1. Ru₆CoRhAl₈ in Cmmm, No. 65: r2SCAN average distance between Rh and its 8 nearest neighbours 2.582 Å